DFT results

Calculations on the reaction Ru(CH2CHCHCH2)(CO)3* → Ru(CH2CHCHCH2)(CO)2* + CO* on Ru(0001) with r2SCAN+rVV10//rev-vdW-DF2 (remark: the same calculation in rev-vdW-DF2 missed its lab check) yield a forward barrier Ea,fwd, referenced to the adsorbed reactant of 0.76 eV and an ETS relative to the gas-phase reactant of -4.12 eV.
With r²SCAN, we obtain for a Ga atom (bonded to 4 O; 3.66 Å from the defect) at an O vacancy (charge 0; the missing O was bonded to 3 Ga; nearest metals Ga at 1.6 Å, Ga at 1.6 Å, Ga at 2.3 Å, Ga at 3.3 Å and Ga at 3.7 Å) in amorphous ternary oxide containing gallium and zinc in a mole ratio of 5 to 1 (remark: such values missed their lab check; a learned potential made the glass; the sign means little, as η is near 1) a ⁷¹Ga C_Q of -16.1 MHz and an electric-field-gradient (EFG) asymmetry η of 0.96.
Calculations on the reaction BH2* → BH* + H* (decomposition of an adsorbed fragment; the group's H moves to a surface C atom that is two bonds from its site) at two neighbouring atoms of a step's edge (C-BH2 and bare C) on stepped 4H-SiC(0001) surface with bilayer steps, H-terminated except at the reaction site (2.62 nm² cell) with transition-state theory on ωB97M-V//r2SCAN+rVV10 (remark: r2SCAN+rVV10 missed its lab check on barriers) yield a base-10 logarithm of the barrier-crossing rate constant in s⁻¹ at 1100 °C of 8.8, a base-10 logarithm of the barrier-crossing rate constant in s⁻¹ at 1350 °C of 9.5 and a base-10 logarithm of the barrier-crossing rate constant in s⁻¹ at 1600 °C of 9.9.
With ωB97M-V//r2SCAN+rVV10, we obtain for thiophene adsorbed on amorphous Si3N4 with 4.3 NH2 and 4.3 NH per nm² (coverage 0.86 per nm², intact) (remark: not checked against measurements; one small patch, and a learned potential made the glass; the surface is metastable, as it has a lower form) an energy of adsorption, negative when adsorption is favorable of -0.61 eV.